PBEsol on HSE06 geometries gives B on Al's site next to Sc on Al's site in wurtzite AlN (P63mc) (charge +1, spin 1/2, about Cs symmetry, nucleus: Al with 4 N at 1.87 to 1.93 Å, 1.93 Å from the atom with the most spin) a quadrupole coupling constant C<sub>Q</sub>(²⁷Al) of 5.53 MHz and a spin-up minus spin-down electron count in the atom's Voronoi cell of 0.002 electrons.

DD-PBE0 on HSE06 geometries predicts that the (La<sub>Al</sub> + C<sub>O</sub>) complex in sapphire (alumina) (charge +1, spin 1/2, about C1 symmetry, nucleus: Al with 5 O at 1.83 to 1.98 Å and 1 C at 2.26 Å, 2.26 Å from the atom with the most spin) (remark: this charge is never the stable one) has a quadrupole coupling constant C<sub>Q</sub>(²⁷Al) of -3.01 MHz and a spin-up minus spin-down electron count in the atom's Voronoi cell of 0.059 electrons.